Calculated properties

Q: What does DFT (r2SCAN) give for MgTiPdIn (space group P4mm)?
A: The log moment slope with log volume is 0.43 and the hydrostatic bulk modulus is 85.2 GPa.

Task: estimate the DFT (r2SCAN) result for Y₇Ni₂S₂ (space group Imm2).
Answer: log moment slope with log volume 1.45 and hydrostatic bulk modulus 59.7 GPa

Q: What does DFT (r2SCAN) give for Y₂Fe₉Al₈ (space group R3̄m)?
A: The log moment slope with log volume is 1.40 and the hydrostatic bulk modulus is 117 GPa.

Q: What does DFT (r2SCAN) give for BaEu6H2Si3B6O26 (space group P6mm)?
A: The log moment slope with log volume is 0.15 and the hydrostatic bulk modulus is 139 GPa.

Q: What does DFT (r2SCAN) give for TaMo₃Fe₈ (space group P3m1)?
A: The log moment slope with log volume is 0.92 and the hydrostatic bulk modulus is 203 GPa.

Task: estimate the DFT (r2SCAN) result for Ni₃Ir (space group Pmmn).
Answer: log moment slope with log volume 0.91 and hydrostatic bulk modulus 245 GPa

Q: What does DFT (r2SCAN) give for Zr₅VAu₂ (space group P4̄m2)?
A: The log moment slope with log volume is 1.50 and the hydrostatic bulk modulus is 125 GPa.

Q: What does r²SCAN+rVV10 give for Ba8IrF2 (space group C2/m)?
A: The log moment slope with log volume is -0.48 and the hydrostatic bulk modulus is 11.6 GPa.